First-principles data

amorphous Si70Al22Zr8 oxynitride with 44% N by r2SCAN (remark: a learned potential made the glass) => static dielectric constant 8.338
a-Se$_{44}$Sb$_{27}$As$_{17}$Si$_{12}$ by r2SCAN+rVV10 (remark: a learned potential made the glass) => harmonic heat capacity (100 K) 0.203 J/(g K), harmonic heat capacity (150 K) 0.240 J/(g K), harmonic heat capacity (200 K) 0.260 J/(g K), harmonic heat capacity (250 K) 0.272 J/(g K), harmonic heat capacity (300 K) 0.279 J/(g K), harmonic heat capacity (400 K) 0.287 J/(g K)
a-SnO$_{2}$-ZnO-Al$_{2}$O$_{3}$-Ga$_{2}$O$_{3}$ (molar ratio 47.3:34.3:10.7:7.7) by r2SCAN+rVV10 (remark: a learned potential made the glass) => density 5.667 g/cm³, Young's modulus 122.277 GPa, mean coordination of the cations 5.039, mean bond length 1.986 Å, formation energy -2.004 eV/atom
amorphous Si40Ge16Te44 by r2SCAN+rVV10 (remark: a learned potential made the glass) => density 4.380 g/cm³, Young's modulus 34.807 GPa, mean coordination 3.130, mean bond length 2.508 Å, formation energy 0.080 eV/atom
a-Al$_{2}$O$_{3}$-ZrO$_{2}$-TiO$_{2}$-HfO$_{2}$ (molar ratio 52.7:24.4:15.3:7.6) by r2SCAN+rVV10 (remark: a learned potential made the glass) => density 4.134 g/cm³, Young's modulus 158.034 GPa, mean coordination of the cations 5.106, mean bond length 1.911 Å, formation energy -3.334 eV/atom
a-Se$_{70}$As$_{16}$Ge$_{14}$ by r2SCAN+rVV10 (remark: a learned potential made the glass; its conductivities tend to be high) => Cahill-Pohl minimum thermal conductivity at 300 K 0.24 W/(m K), Cahill-Pohl minimum thermal conductivity at high temperature 0.25 W/(m K), longitudinal speed of sound 2.10 km/s, transverse speed of sound 1.10 km/s
amorphous Al2O3, Y on Al's site, mean over sites by HSE06 (remark: this method missed its lab check; a learned potential made the glass) => vertical level above valence band (charge +1 to 0) 2.81 eV, vertical level below conduction band (charge +1 to 0) 2.71 eV
a-SrO-SiO$_{2}$-Al$_{2}$O$_{3}$ (molar ratio 44.7:37.6:17.6) by r2SCAN+rVV10 (remark: a learned potential made the glass) => density 3.498 g/cm³, Young's modulus 71.637 GPa, mean coordination of the cations 5.136, mean bond length 2.148 Å, formation energy -3.227 eV/atom